crystal, space group, case, method, remark, E_f [eV]
Ba2BiTaO6, Pm, "neutral Ba vacancy, 30-atom cell, from the pure elements", MACE-MPA-0 (machine-learned potential), -, 5.1
ordered BiOCl0.75Br0.25, Amm2, "neutral point defect V_Bi (site 2 of 3), pure-element reservoirs, 24-atom supercell", DFT-LDA, doubtful: it includes the strain energy of another functional's geometry, 8.1
Hf5Al2C3, R-3m, "neutral Al vacancy, 30-atom cell, from the pure elements", DFT (PBE), -, 2.9
B20 CrSi, -, "neutral point defect H_i, 32-atom host supercell, Si-rich regime", SevenNet-0 (machine-learned potential), -, 0.1
In2GaB3N3P3, P31m, "neutral point defect Ga_In, pure-element reservoirs, 36-atom supercell", DFT (r2SCAN), doubtful: it includes the strain energy of another functional's geometry, -0.7
InCu7O4, C2/m, "neutral point defect V_Cu (site 2 of 4), pure-element reservoirs, 24-atom supercell", DFT (PBEsol), -, 0.4
ZrNbW2N4, Pmm2, "neutral point defect V_N (next to 2 Nb, 3 W and 1 Zr), pure-element reservoirs, 32-atom supercell", PET-OMat-S (machine-learned potential), -, 1.2
HfTaNbN3, P2_1/m, "neutral point defect V_Ta, pure-element reservoirs, 24-atom supercell", PET-OMAD-S (machine-learned potential), -, 0.3